Calculated properties

AuGaOS (space group P3m1)
functional: GGA-PBEsol
ρ: 8.002 g cm⁻³
⟨dNN⟩: 2.159 Å
cell length a: 3.350 Å
lattice constant c: 6.721 Å
mean distance d_avg of the 4 nearest atoms from the Au site: 2.453 Å

Au5Ag3Sn8 (space group P-3m1)
functional: PET-OMat-S (machine-learned potential)
remark: without LO-TO splitting
highest optical phonon frequency at Γ: 167 1/cm

W2SSe3, sheet, uniaxial strain εyy = +1%, y in-plane and ⊥ shortest lattice vector
functional: HSE06@PBE
remark: doubtful
ionization potential: 5.28 eV

MoSn3S8 (space group R-3m), under biaxial strain of -3.6% in the (11-20) plane, other dimensions fixed
functional: RPBE
remark: doubtful: the run may have ended in a false, metastable or unconverged electronic or spin state
DOS within ~0.4 eV of EF: 0.460 states/eV per atom
max. atomic spin moment ms: 0.001 μB